Simulation summary

Si2CGe (C2), (100) surface, 12.0 Å film; LDA; electron affinity 4.82 eV
Ca2Ir3RhP4 (C222), S substituting for P (site 1 of 3), 1 in 12; r2SCAN+SOC; density of states within about 0.4 eV of the Fermi level 0.402 states/eV per atom